DFT results

Crystal, Space group, System, Functional, Remark, Result
YScCSe, P63mc, "(11-20) surface, 9.0 Å film", DFT (PBEsol), -, surface energy per unit area 1.5 J m⁻²
HgCaBr2, R-3m, -, DFT (r2SCAN), -, hole effective mass (harmonic mean over directions) 1.423 m_e
Mn6W2MoSi3, C2/m, -, DFT (r2SCAN), -, ρ_calc 10.19 g/cm^3; avg. NN distance rNN 2.491 Å; lattice parameter a 8.187 Å; lattice parameter b 5.691 Å; cell parameter along the c axis 6.406 Å; β angle of the conventional unit cell 106.7 °
CoPdNi2, P4/mmm, "(110) surface, 9.1 Å film", rVV10, doubtful: it includes the strain energy of another functional's geometry, surface energy per unit area 2.1 J m⁻²
Sr5Ta4O15, P-3m1, -, LAK, doubtful: it includes the strain energy of another functional's geometry, E_form -3.4 eV/atom
Cu3Sc3SiGe2, P31m, "platinum at the copper position (Pt_Cu), 1 of 9 replaced", r2SCAN+SOC, -, average DOS within approximately ±0.4 eV of the Fermi level 0.272 states/eV per atom
HfPtPd2, I4/mmm, "(100) surface, 4.0 Å film", DFT (PBEsol), -, workfunction 4.5 eV
Zr6NbMoC8, C2/m, "P substituting for C (site 2 of 4), 1 in 24", r2SCAN+SOC, "doubtful: the cells may differ in a second way, such as a distortion that only some of them made, so their differences needn't come from the stated change", average DOS within approximately ±0.4 eV of the Fermi level 0.196 states/eV per atom
NaBC, P63/mmc, "(11-20) surface, 8.4 Å film", r2SCAN+D3(BJ)-ATM, -, surface energy per unit area 1.6 J m⁻²
Tl2PdNaF6(100) slab, I4/mmm, thickness t = 8.9 Å, DFT (PBEsol), -, surface energy per unit area 0.3 J m⁻²
BaCoO3, Cmcm, "(100) surface, 8.5 Å film", DFT (r2SCAN), -, surface energy per unit area 0.7 J m⁻²
CaNi4Au8, C2/m, "Cu substituting for Au (14-fold site), 1 in 16", hybrid DFT (HSE06), -, average DOS within approximately ±0.4 eV of the Fermi level 0.403 states/eV per atom
CuNi9Nb2, P4/mmm, "cobalt at the copper position (Co_Cu), 1 of 4 replaced", r2SCAN+rVV10, -, average DOS within approximately ±0.4 eV of the Fermi level 0.578 states/eV per atom; spin polarization near EF -21.75 %; total spin magnetic moment of the cell 3.748 Bohr magnetons; maximum site-projected spin moment 2.180 Bohr magnetons
GaBa2Te4, P21/m, -, r2SCAN+D3(BJ)-ATM, doubtful, average DOS within approximately ±0.4 eV of the Fermi level 0.035 states/eV per atom
AgPd2Ca2, Immm, -, r2SCAN+SOC, -, average DOS within approximately ±0.2 eV of the Fermi level 0.306 states/eV per atom
BiNbZr2(110) slab, P4/mmm, thickness t = 15.5 Å, hybrid DFT (HSE06), -, calculated band-gap energy 0.0 eV
VSiSb(100) slab, P4/nmm, thickness t = 3.5 Å, DFT (r2SCAN), -, EA 4.5 eV
ordered Sn0.25Ge0.75, Cmcm, "neutral germanium-site vacancy (V_Ge) (next to 2 Ge and 2 Sn), supercell of 32 atoms, under germanium-rich conditions", PET-OMat-S (machine-learned potential), -, defect formation enthalpy ΔHf 1.7 eV
Ga4CoRu2Sc(11-20) slab, R-3m, thickness t = 4.2 Å, DFT (r2SCAN), -, surface energy per unit area 1.3 J m⁻²
Ti6HfSiC4, P-6m2, "neutral titanium-site vacancy (V_Ti) (site 3 of 3), supercell of 48 atoms", SG4, -, average DOS within approximately ±0.4 eV of the Fermi level 0.466 states/eV per atom
iodine chloride (ICl), Cm, "sulfur at the chlorine position (S_Cl) (2-fold site), 1 of 16 replaced", r2SCAN+D3(BJ), -, energy of substitution 1.4 eV
IrMn5(10-10) slab, P-62m, thickness t = 7.6 Å, OFR2, -, workfunction 4.3 eV
cobalt monogermanide (CoGe), Pnma, "(100) facet, thickness t = 13.4 Å", hybrid DFT (HSE06), -, spin polarization near EF 20.55 %; maximum site-projected spin moment 1.855 Bohr magnetons
PdSnTe4, P2/m, "neutral Te vacancy (6-fold site), 24-atom cell, from the pure elements", DFT (r2SCAN), -, defect formation enthalpy ΔHf 0.9 eV
InNi5P, P4/mmm, "cobalt at the nickel position (Co_Ni) (12-fold site), 1 of 20 replaced", DFT (r2SCAN), -, energy of substitution 0.9 eV
Zr3Pt4Sb4, I-42m, "neutral Sb-on-Zr antisite (site 1 of 2), 33-atom cell", hybrid DFT (HSE06), -, calculated widest band gap in the vicinity of the Fermi level 0.636 eV; calculated E_gap (HOMO-LUMO) 0.000 eV
Sc2Se(100) slab, Pnma, thickness t = 7.2 Å, DFT (PBEsol), -, average DOS within approximately ±0.2 eV of the Fermi level 1.109 states/eV per atom
MnCo2Sn, P4/mmm, "neutral Sn vacancy, 32-atom cell, from the pure elements", PET-OMat-S (machine-learned potential), -, defect formation enthalpy ΔHf 2.8 eV
W4Ti3(0001) slab, R-3m, thickness t = 19.0 Å, DFT (r2SCAN), -, workfunction 4.5 eV
Zn3AgRh2(010) slab, Cmmm, thickness t = 12.7 Å, DFT (r2SCAN), -, avg. NN distance rNN 2.576 Å; geometric slab thickness excluding atomic radii 11.05 Å; shortest interatomic distance 2.520 Å
Zr2Ge(001) slab, P4/nmm, thickness t = 7.7 Å, DFT (PBEsol), -, workfunction 3.2 eV
Hf5NbRu6, Immm, "(001) surface, 20.3 Å film", DFT (LDA), -, average DOS within approximately ±0.2 eV of the Fermi level 0.458 states/eV per atom